Simulation summary

Compound; Symmetry; System; Method; Remark; Surface energy per unit area [J m-2]
Nb2MoGa2 (101); P4/mbm, #127; slab thickness = 9.3 Å; hybrid DFT (HSE06); doubtful: it includes the strain energy of another functional's geometry; 2.54